Computed values

Sc2Ni12P7 (12-31) (space group P-6) was studied in RPBE, where its ΔE_H (RPBE) equals -0.59 eV, its ΔE_S (RPBE) equals -1.61 eV and its difference in energy of adsorption (H minus S) at the GGA-RPBE level equals 1.01 eV.
Within RPBE, Mn4As3 (20-1) (space group C2/m) is found to have a ΔE_H (RPBE) of -0.07 eV, a ΔE_Cl (RPBE) of -1.39 eV and a difference in energy of adsorption (H minus Cl) at the GGA-RPBE level of 1.32 eV.
Within RPBE, BaCu2BiSb (112) (space group P4/nmm) (remark: relaxed again to a volume 8% larger than its try's) is found to have a ΔE_H (RPBE) of 0.18 eV, a ΔE_S (RPBE) of -0.93 eV and a difference in energy of adsorption (H minus S) at the GGA-RPBE level of 1.11 eV.
Within RPBE, the (001) surface of Pt2AgH2 (space group I4/mmm) is found to have a ΔE_H (RPBE) of -0.43 eV.